Ti2CoAl2 (I4mm), neutral aluminum vacancy (4-fold site), calculated in a cell of 25 atoms / LDA / DOS within ~0.4 eV of E_F 0.892 states/eV per atom
CsCl-type RuSi (Pm-3m), substitutional lead impurity at the ruthenium site, doped with 6.25% lead / HSE06 / DOS within ~0.4 eV of E_F 0.225 states/eV per atom
Zr2TiAl3 (P63/mmc), neutral Al-on-Ti antisite, 36-atom cell / r2SCAN / DOS within ~0.4 eV of E_F 0.726 states/eV per atom
MoIr3 (P63/mmc) / LDA / DOS within ~0.4 eV of E_F 0.616 states/eV per atom
YCu2Zn3 (P6/mmm) / WC / DOS within ~0.4 eV of E_F 0.458 states/eV per atom
Nb3In (P4/mmm), substitutional mercury impurity at the indium site, 1 out of 8 / SOGGA11 / DOS within ~0.4 eV of E_F 0.648 states/eV per atom
TiMo3S2Se6 (P3m1) / optB88-vdW / DOS within ~0.4 eV of E_F 0.162 states/eV per atom
Ca2CuO3 (Immm), P substituting for O (next to 2 Cu), 1 in 15 / LDA / DOS within ~0.4 eV of E_F 0.220 states/eV per atom
Zr4MoGe3 (I4/mcm) / PBEsol / DOS within ~0.4 eV of E_F 0.627 states/eV per atom / shear modulus (VRH average) 76.88 GPa / aggregate Young's modulus Y (VRH) 197.4 GPa / elastic modulus C11 284.4 GPa / elastic modulus C12 112.3 GPa / elastic modulus C13 74.47 GPa
SnGe3 (I-42d), neutral tin vacancy, calculated in a cell of 32 atoms / HSE06 / DOS within ~0.4 eV of E_F 0.162 states/eV per atom
W2Mo4C5Si (P3m1), Sb substituting for Si, 1 in 4 / rev-vdW-DF2 / DOS within ~0.4 eV of E_F 0.376 states/eV per atom
Ti4IrCo (P4/mmm) / PBEsol / DOS within ~0.4 eV of E_F 0.780 states/eV per atom / electron spin polarization in an energy window around E_F -0.11 %